## aminated monoclinic HfO2(001), with 3.8 bridging NH2 and 3.8 bridging OH per nm², reaction HfCl4 → HfCl3* + Cl*, 1.06 nm² cell
rev-vdW-DF2//r2SCAN+rVV10 results
remark: not checked against measurements; the slab has a lower form
reaction energy (from the separated reactants to the adsorbed products): -1.34 eV

## native cobalt oxide, modelled as wurtzite CoO(0001) with 5.7 bridging OH/nm², reaction Ru(tmm)(CO)3 → Ru(tmm)(CO)2* + CO (Ru(tmm)(CO)3 = tricarbonyl(trimethylenemethane)ruthenium) at a full inhibitor layer of 3-hexyne (bound by hexyne + H* → C6H11*; 2.8 per nm²), less one molecule per cell,, 1.40 nm² surface unit cell
r2SCAN+rVV10 results
remark: not checked against measurements
reaction energy (from the separated reactants to the adsorbed products): 0.54 eV
reaction energy (from the separated reactants to the separated products): 0.53 eV